[PBEsol ΔSCF on r2SCAN geometries] gallium(III) arsenide, fluorine-on-arsenic substitution (F_As), charge +2, atom: As with 4 Ga at 2.39 to 2.49 Å, 4.7 Å from the defect (remark: such values missed their lab check; one k-point can split like atoms by about 0.3 eV): core-level As 3d binding-energy shift (relative to the perfect crystal) = 0.53 eV